Computed values

amorphous In-Ga-Zn oxide (In:Ga:Zn = 1:3:6), Ga atom (neighbours O at 1.85, 1.86 and 1.86 Å; nearest metal Zn at 2.72 Å; 1.78 Å from the defect) with the most spin in its sphere at an O vacancy (charge +1; the missing O was bonded to 1 Ga and 2 Zn; nearest metals Zn at 1.6 Å, Ga at 1.8 Å, Zn at 2.4 Å, Zn at 2.6 Å and Ga at 2.8 Å)
functional: LAK on r2SCAN geometries
remark: not checked against measurements; a learned potential made the glass; the isotropic part lacks core polarization; this form is never the stable one in HSE06
isotropic average Tr(A)/3 of the ⁶⁹Ga hyperfine tensor: 1764 MHz
⁶⁹Ga hyperfine tensor principal component with the smallest absolute value: 1687 MHz
⁶⁹Ga hyperfine tensor eigenvalue of second-largest magnitude: 1688 MHz
largest-magnitude principal value of the ⁶⁹Ga hyperfine tensor: 1918 MHz

delta-Al₃Pd₂ (P3̄m1, #164)
functional: r2SCAN with spin–orbit coupling
remark: not checked against measurements
combined area of the spin-up and spin-down Fermi surfaces: 20.8 Å⁻²
Fermi velocity averaged over the Fermi surface: 10.3 ×10⁵ m/s
electronic density of states at the Fermi energy, N(EF): 0.219 states/(eV atom)

gas-phase dissociative ionization e⁻ + MgH(OMe) → Mg(OMe)⁺ + H + 2 e⁻
functional: ωB97M-V//ωB97X-D3(BJ)
remark: not checked against measurements
0 K thermochemical limit for the reaction: 10.36 eV

MoCl₅ adsorbate on a fluorinated m-HfO₂(1̄11) slab, 18.3 F atoms/nm², coverage 0.76 × 10¹⁴ cm⁻², molecular state
functional: HSE06-D3//r2SCAN+rVV10
remark: not checked against measurements; the surface is metastable, as it has a lower form; a bond of the surface opens
electronic adsorption energy ΔE_ads, exothermic negative: -1.12 eV

hexagonal wurtzite Al₀.₇₅Sc₀.₂₅N with a cation-site Mg fraction of 2.08% and an anion-site O fraction of 2.08%, cell and ions relaxed to zero stress, single Al₃₅Sc₁₂MgN₄₇O SQS cell
functional: r2SCAN+rVV10
crystal volume per cation-sublattice site: 22.50 Å3
c/a ratio: 1.554
⟨u⟩: 0.3908

reaction Co(CO)3(NO)(g) + 9/2 SiH2I2(g) → CoSi2(s) + 5/2 SiI2(g) + 3 CO(g) + NH3(g) + H2O(g) + 4 HI(g)
functional: RPBE//rev-vdW-DF2
remark: this method missed its lab check, putting depositions too far uphill
ZPE-uncorrected reaction energy (electronic energies only): 3.62 eV
ΔG at 200 °C with each gas at 1 bar: -0.26 eV
ΔG at 300 °C with each gas at 1 bar: -1.05 eV
ΔG at 400 °C with each gas at 1 bar: -1.85 eV

CH₃CH₂CH₂CH₂ on Al-terminated RuAl(100)
functional: optB88-vdW//rev-vdW-DF2
remark: the same calculation in rev-vdW-DF2 missed its lab check
formation energy ΔEf with respect to gaseous CH₄ and H₂: 1.76 eV

H at an interstitial site in amorphous Ga-Zn oxide (Ga:Zn = 1:2 at. ratio), avg. over sites
functional: DD-PBE0
remark: a learned potential made the glass; leaves out levels buried in the valence band, so may be too shallow
EKS − E_CBM for the occupied H level, q = -1: -3.51 eV

a-SiO₂ (4.1 OH/nm²), reaction tBuCOOH → O2CtBu* + H* (by O-H scission, opening one of the surface's Si-O bonds; tBuCOOH = pivalic acid), simulation cell cross-section 1.45 nm²
functional: r2SCAN+rVV10
remark: one patch of a glass that a learned potential made; the slab has a lower form
QTAIM charge of the reacting Si atom at the transition state: 3.36 e
QTAIM charge of the reacting H atom at the transition state: 0.64 e

diamond cubic Si (Fd3̄m, #227), substitutional cadmium atom (Cd_Si), charge 0, spin 1, about C3v symmetry, nucleus: Si with 4 Si at 2.33 to 2.36 Å, 4.71 Å from the atom with the most spin, mean of 3 alike
functional: PBEsol on HSE06 geometries
remark: the ground state is unsure
integrated spin magnetization in the atom's Voronoi volume: 0.015 electrons

Nb (Im-3m), in shear on (110) along [1-11], other stresses relaxed
functional: RPBE
τ_true at shear strain γ = 1.4%: 0.43 GPa
τ_true at shear strain γ = 3.5%: 0.83 GPa
τ_true at shear strain γ = 7%: 2.02 GPa
τ_true at shear strain γ = 10.5%: 3.50 GPa
τ_true at shear strain γ = 14%: 4.92 GPa
τ_true at shear strain γ = 17.5%: 6.10 GPa

amorphous Al₂O₃ surface at a coverage of 7.2 F atoms per nm², surface Al atom (bonded to 2 F and O, and to F of the adsorbate; 0.1 Å above the adsorbate-free surface's top heavy atom) beside reacted SiF4 (split into F3Si (on Al, F and O) and F (on Al)), adsorbed at a surface density of 0.90 × 10¹⁴ per cm²
functional: HSE06 ΔSCF on r2SCAN+rVV10 geometries
remark: its lab check passed, but had no case like this; one small patch, and a learned potential made the glass; the surface is metastable, as it has a lower form; its calibration, in a metal, may not carry over; other products may be lower
EB(Al 2p3/2) (adsorbate-free surface E_vac = 0, calibrated to one experimental line): 81.10 eV